Computed values

## Li15Si4 (I-43d, #220), neutral silicon interstitial, Li-rich limit, 38-atom supercell
PBE results
defect formation energy: 1.4 eV

## NaNO2 (Imm2), neutral O vacancy, 32-atom cell, from the pure elements
SevenNet-l3i5 (machine-learned potential) results
defect formation energy: 2.7 eV